tetragonal FePd₂Sc (I4/mmm)
functional: DFT-PBE
atomic volume: 16 Å³ per atom

tetragonal As₂Na₂OV₂ (I4/mmm)
functional: DFT (r2SCAN)
largest local moment: 1.33 μ_B
spontaneous magnetization: 0.00 T
spin polarization ratio at the Fermi energy (absolute value): 0.0 %

monoclinic Fe₂N₃NiSr₂ (C2/c)
functional: DFT-PBE
density: 5.41 g/cc
energy above the convex hull of competing phases: -44 meV atom⁻¹
E_coh: 4.76 eV atom⁻¹
electronic density of states at the Fermi level N(E_F): 0.15 per eV per atom

LiCoGe (P4/nmm)
functional: DFT (r2SCAN)
calculated band gap: 0.0 eV

orthorhombic MnO₄U (Cmmm)
functional: PBE+U
total magnetic moment per atom: 0.8 μB/atom

hexagonal Cd₃K₂RbSb₃ (P6̄2m)
functional: HSEsol
calculated minimum vertical gap between the valence and conduction bands: 0.76 eV
density: 4.53 g/cc
energy above the convex hull of competing phases: 40 meV atom⁻¹

monoclinic CaNa₂O₅Ti₂ (C2/m)
functional: DFT (r2SCAN)
calculated minimum vertical gap between the valence and conduction bands: 0.16 eV

cubic F₆MoV (Fm3̄m)
functional: r2SCAN+U
average potassium insertion voltage: 2.72 V

cubic MgSn₃ (Pm3̄m)
functional: DFT-PBE
density: 6.03 g/cc
energy above the convex hull of competing phases: 47 meV atom⁻¹
E_coh: 2.78 eV atom⁻¹
electronic density of states at the Fermi level N(E_F): 0.39 per eV per atom

Lu4Ru7Ge6 (Im-3m)
functional: DFT (r2SCAN)
density: 10.95 g/cc
energy above the convex hull of competing phases: 3 meV atom⁻¹
E_coh: 5.63 eV atom⁻¹
electronic density of states at the Fermi level N(E_F): 0.67 per eV per atom

AlGeS (R-3m)
functional: DFT (r2SCAN)
first-stage gravimetric sulfur release capacity: 24.3 %

tetragonal Mg₂O₄V (I4₁/amd)
functional: r2SCAN+U
density: 3.76 g/cc
energy above the convex hull of competing phases: 43 meV atom⁻¹
lab value: Mg2O4V (spinel, Fd-3m): density = 3.66 g/cm³ (X-ray density)

TlBa2O3F (P4/nmm)
functional: DFT (r2SCAN)
ε_elec from r2SCAN: 4.21

tetragonal O₃PbTe
functional: DFT (r2SCAN)
total magnetic moment per atom: 0.0 μB/atom

monoclinic (C₄H₄N₂)(C₂Br₄) (P2₁/c)
functional: r2SCAN+rVV10
atomic volume: 16 Å³ per atom

SrAuP (P63/mmc)
functional: HSEsol
atomic volume: 22 Å³ per atom